Computed values

Crystal, Symmetry, Case, Theory, Remark, Formation energy [eV]
KLiMnO₂, C2/m, "neutral V(O) (5-fold site), 30 atoms per supercell, pure elements as reference", r2SCAN, doubtful: it includes the strain energy of another functional's geometry, 5.77
Na5C3N6, Im-3m, "neutral Na vacancy (site 2 of 2), 28-atom cell, from the pure elements", MACE-MPA-0 (machine-learned potential), -, 2.62
CuAl2-type AgIn₂, -, "neutral In(Ag), in the silver-rich limit, using a cell of 24 atoms", r2SCAN, doubtful: it includes the strain energy of another functional's geometry, 0.26
Sn2GeSiO8, C2, "neutral O vacancy (next to 1 Ge), 24-atom cell, from the pure elements", r2SCAN, -, 3.81
ordered Ge₀.₂₅Si₀.₇₅O₂, Cmmm, "neutral Ge(Si) (site 1 of 2), 24 atoms per supercell, pure elements as reference", r2SCAN, doubtful: it includes the strain energy of another functional's geometry, 3.12
Sn₅Si₇, P3m1, "neutral Fᵢ, in the tin-rich limit, using a cell of 36 atoms", PBE, -, -2.59
WN, P3m1, "neutral B interstitial, under +1% of biaxial strain in the (0001) plane, 36-atom cell, W-rich", rev-vdW-DF2, doubtful: it includes the strain energy of another functional's geometry, 3.54
HfSn₃C₄, P4̄3m, "neutral V(Sn), 32 atoms per supercell, pure elements as reference", PBE, -, 6.26
ordered MgS₀.₈₇₅Se₀.₁₂₅, P3m1, "neutral V(Mg) (site 8 of 8), 48 atoms per supercell, pure elements as reference", PBEsol, -, 6.26
Au2Na, Fd-3m, "neutral Na vacancy, 24-atom cell, Na-rich", LDA, -, 1.66
ordered CdSe₀.₄Te₀.₆, Cm, "neutral Cd(Te) (site 3 of 3), 30 atoms per supercell, pure elements as reference", PBEsol, -, 2.76
Al3PAs2, Cc, "neutral As vacancy (site 1 of 2), 36-atom cell, from the pure elements", PBEsol, -, 3.89